Calculated properties

According to r2SCAN meta-GGA, Sn replacing N in Ti2CN [#141] (chemically ordered alloy) (remark: not checked against measurements) has a Sn impurity formation energy, referenced to bulk Sn and N2 of 10.45 eV.
At the r2SCAN meta-GGA level, an extra Hf atom in amorphous WSi2 (relaxed from the largest voids, mean over sites) (remark: not checked against measurements; a learned potential made the glass) shows a solution energy with bulk hafnium as the reference state of -1.23 eV.
At the optB86b-vdW on r2SCAN geometries level, Al replacing Ni in dinickel silicide [#62] (most stable of the symmetry-inequivalent sites, chemical-potential limits from the pure elements or the onset of spontaneous vacancies, other compounds neglected) (remark: not checked against measurements) shows a defect formation energy of dissolved Al, Ni-rich chemical potentials, bulk Al reference of 0.85 eV and a defect formation energy of dissolved Al, Si-rich chemical potentials, bulk Al reference of 0.04 eV.
At the PBEsol on r2SCAN geometries level, Pd replacing Zr in zirconium diboride [#191] (remark: not checked against measurements; may not be converged with the cell's size) shows a Pd impurity formation energy, referenced to bulk Pd and bulk Zr of 5.09 eV.
According to DD-PBE0 on r2SCAN geometries, Hf_i in amorphous HfO2 (charge state q = +4, electron chemical potential at midgap, average over the cells' most stable sites) (remark: not checked against measurements; a learned potential made the glass; the glass settled further in some cells) has a formation energy with μ_Hf set to the energy of an isolated Hf atom of -11.21 eV.
According to DD-PBE0 on r2SCAN geometries, Ca_i in amorphous Ga2O3 (charge state q = +2, electron chemical potential at midgap, average over the cells' most stable sites) (remark: not checked against measurements; a learned potential made the glass) has a formation energy with μ_Ca set to the energy of an isolated Ca atom of -7.98 eV.
According to r2SCAN+rVV10, one N2 molecule in glassy GeSe2 (lowest-energy interstitial site of one cell, centre 3.61 Å from the nearest pristine host atom, shortest contact with the host N···Se 3.53 Å) (remark: not checked against measurements; a learned potential made the glass) has an energy of solution from the gas phase (negative if energetically favourable) of -0.23 eV and a change in zero-point energy on dissolution of 0.02 eV.
At the RPBE on rescaled r2SCAN geometries level, P bound to the Os vacancy in OsAl [#221] (7 Os and 4 Al around P, one Al hop giving V_Al + Al_Os, vacancy E_f included, relative to P in P2(g) and removed Os in its elemental phase) (remark: not checked against measurements) shows a solution energy E_sol excluding zero-point energy of -0.24 eV and a solution energy including r2SCAN zero-point energy of -0.22 eV.
According to PBEsol on r2SCAN geometries, B_i in amorphous Cu50Ta50 (largest-void insertion with ionic relaxation, mean of the per-site values) (remark: not checked against measurements; a learned potential made the glass) has a solution energy with bulk boron as the reference state of -0.59 eV and a solution energy at the transition state of the lowest-barrier hop (bulk B reference) of 0.32 eV.
According to PBEsol on rescaled r2SCAN geometries, Br in an interstitial position in pentatitanium trisilicide [#193] (minimum-energy position, CN = 6 (Br–Ti), via dissociation of HBr into dissolved Br and free H2) (remark: not checked against measurements) has a solution energy E_sol excluding zero-point energy of -0.10 eV and a solution energy including r2SCAN zero-point energy of -0.09 eV.
According to PBEsol on r2SCAN geometries, Os in an interstitial position in titanium disilicide [#63] (remark: not checked against measurements) has an E_sol(Os) vs. bulk Os of 1.94 eV.
According to r2SCAN+rVV10 on rescaled r2SCAN geometries, F in an interstitial position in niobium diboride [#191] (lowest-energy site, F coordinated by 1 B, relative to gas-phase F2) (remark: not checked against measurements; the real crystal is probably full of vacancies, unlike this ideal one) has a solution energy E_sol excluding zero-point energy of 3.22 eV and a solution energy including r2SCAN zero-point energy of 3.27 eV.